Ta4IrRuAl6 (P-3m1); PBEsol; DOS within ~0.4 eV of EF 0.595 states/eV per atom; excess enthalpy over a mechanical mixture of P63/mmc Ta2RuAl3 and P63/mmc Ta2IrAl3 -0.307 meV/atom
tetragonal BiPd5As (No. 123), neutral point defect Bi_{Pd} (11-fold site), 28-atom host supercell; PBEsol; DOS within ~0.4 eV of EF 0.534 states/eV per atom
HfZr2TaN4 (P-6m2), neutral Hf-on-Ta antisite, 32-atom cell; HSEsol; DOS within ~0.4 eV of EF 0.255 states/eV per atom
trigonal palladium silicide (No. 157); PBEsol; DOS within ~0.4 eV of EF 0.224 states/eV per atom
rhombohedral Al2Nb2Ti3C3 (No. 160), point defect Zr_{Nb} (site 2 of 2), dopant: Zr, 16.7%; SCAN+rVV10; DOS within ~0.4 eV of EF 0.337 states/eV per atom
tetragonal TiRbCs2F6 (No. 87); PBEsol; DOS within ~0.4 eV of EF 0.411 states/eV per atom; degree of spin polarisation around EF 96.71 %; largest atomic spin magnetic moment 0.755 μ_B
tetragonal ordered ScP0.5As0.5 (No. 123), neutral point defect H_{i}, 32-atom host supercell; v2-sregTM; DOS within ~0.4 eV of EF 0.151 states/eV per atom
Ta3SiGe5 (C2); r2SCAN; DOS within ~0.4 eV of EF 0.294 states/eV per atom; Voigt–Reuss–Hill shear modulus 123.0 GPa; E_Hill 296.9 GPa; excess enthalpy over a mechanical mixture of P6422 TaSi2 and P6422 TaGe2 12.02 meV/atom; ν (Hill average) 0.207; longitudinal wave velocity of the polycrystalline aggregate 5.516 km s⁻¹
rhombohedral GaFe4Ge3 (No. 146), neutral point defect V_{Fe} (next to 6 Fe, 2 Ga and 5 Ge), 32-atom host supercell; PBEsol; DOS within ~0.4 eV of EF 0.840 states/eV per atom; degree of spin polarisation around EF -49.50 %; total spin magnetic moment of the cell 18.29 μ_B; largest atomic spin magnetic moment 1.666 μ_B
hexagonal CoRu7 (No. 187), point defect Fe_{Ru} (site 4 of 4), dopant: Fe, 14.3%; r2SCAN; DOS within ~0.4 eV of EF 0.864 states/eV per atom; degree of spin polarisation around EF -13.70 %; total spin magnetic moment of the cell 4.411 μ_B; largest atomic spin magnetic moment 3.010 μ_B
tetragonal Sn2CuS4 (No. 141), point defect Cd_{Cu}, on 1 of 4 sublattice sites; OFR2; DOS within ~0.4 eV of EF 0.421 states/eV per atom
AgAu3Sn (C2/c), neutral Au-on-Sn antisite, 30-atom cell; SG4; DOS within ~0.4 eV of EF 0.302 states/eV per atom
hexagonal Ti5Si3N (No. 193); PBEsol; DOS within ~0.4 eV of EF 0.539 states/eV per atom
rhombohedral Ga4IrRu2Sr (No. 166), neutral point defect Sr_{i}, 32-atom host supercell; PBEsol; DOS within ~0.4 eV of EF 0.543 states/eV per atom
hexagonal Ni3Pt3Mo (No. 176); PBEsol; DOS within ~0.4 eV of EF 1.007 states/eV per atom; Voigt–Reuss–Hill shear modulus 74.70 GPa; E_Hill 204.9 GPa; elastic modulus C11 377.0 GPa; elastic modulus C12 224.9 GPa; elastic modulus C13 195.6 GPa
orthorhombic Al2Th2C3 (No. 58); optB86b-vdW; DOS within ~0.4 eV of EF 0.176 states/eV per atom
B2 AlPd, point defect Hf_{Pd}, on 1 of 16 sublattice sites; MS-PBEl; DOS within ~0.4 eV of EF 0.423 states/eV per atom
tetragonal Ga6AgLa (No. 123); PBEsol; DOS within ~0.4 eV of EF 0.269 states/eV per atom
1T-tantalum disulfide, point defect I_{S}, dopant: I, 12.5%; HSEsol+SOC; DOS within ~0.4 eV of EF 0.343 states/eV per atom
tetragonal Sn2Pd9Fe (No. 123), neutral point defect Fe_{Sn}, 24-atom host supercell; r2SCAN; DOS within ~0.4 eV of EF 0.610 states/eV per atom; degree of spin polarisation around EF -23.35 %; total spin magnetic moment of the cell 13.89 μ_B; largest atomic spin magnetic moment 3.660 μ_B
CsCl-type PdMn, point defect Nb_{Pd}, on 1 of 16 sublattice sites; r2SCAN; DOS within ~0.4 eV of EF 0.464 states/eV per atom; degree of spin polarisation around EF 2.10 %; total spin magnetic moment of the cell 2.724 μ_B; largest atomic spin magnetic moment 4.281 μ_B
hexagonal TiZr2HfN4 (No. 187), point defect Cr_{Ti}, on 1 of 4 sublattice sites; r2SCAN (remark: doubtful: the cells may be in different spin or electronic states, so their differences needn't come from the stated change); DOS within ~0.4 eV of EF 0.255 states/eV per atom
triclinic SnSi5C2Ge4 (No. 1); LDA; DOS within ~0.4 eV of EF 0.216 states/eV per atom
tetragonal In3HfSc2 (No. 123), neutral point defect V_{In} (next to 4 In and 8 Sc), 24-atom host supercell; HSE06; DOS within ~0.4 eV of EF 0.643 states/eV per atom